Within r2SCAN+rVV10, Ba2BiTaN2 (space group P21/m, no. 11) (spin polarisation off) is found to have a calculated density of 7.27 g cm⁻³ and a cohesion energy of 5.31 eV/atom.

CdFeMo2O8 (space group P2, no. 3) was studied in r2SCAN+U, where its min(donor d weight at VB edge, acceptor d weight at CB edge) equals 66 %.

AlSb2O6 (space group P42/mnm) was studied in r2SCAN meta-GGA, where its modulus of rigidity equals 65 GPa and its elastic modulus (E) equals 175 GPa.

Rh8IrAg3Zn12 (space group P4/mmm) was studied in r2SCAN meta-GGA, where its E_f equals -0.38 eV/atom.

Co2TeO6 (space group P-31c) was studied in r2SCAN+U, where its largest local moment equals 2.63 μB, its saturation magnetisation μ_0M_s equals 0.50 T and its magnetic energy difference ΔE = E_other − EFM (lowest-energy other order) equals 7 meV per magnetic atom.

Y2FeBr2 (space group P21/m, no. 11) was studied in r2SCAN+rVV10, where its mean atomic volume equals 26.8 Å³/atom.

LaN2 (space group C2/c, no. 15) was studied in DFT (PBE), where its calculated density equals 6.23 g cm⁻³, its cohesion energy equals 5.80 eV/atom and its DOS(EF) equals 0.53 per eV per atom.

Ag3Au3Sb2S6 (space group P1, no. 1) was studied in r2SCAN+rVV10, where its mean atomic volume equals 22.2 Å³/atom.

Within HSEsol, SrH2 (space group R-3m, no. 166) is found to have a calculated energy gap of 1.42 eV.

Within HSE06 hybrid DFT, BaGeWN4 (space group I-4, no. 82) is found to have a calculated minimum direct energy gap of 4.18 eV, a calculated density of 5.82 g cm⁻³ and a signed distance to the hull of all other phases (positive above) of -31 meV/atom.

Cs2PbHgF6 (space group Fm-3m, no. 225) was studied in r2SCAN, under hydrostatic pressure, where its bulk modulus B under hydrostatic conditions equals 15 GPa.

Within HSE06 hybrid DFT, LiCdGa3Sb4 (space group I222, no. 23) is found to have a calculated energy gap of 0.46 eV.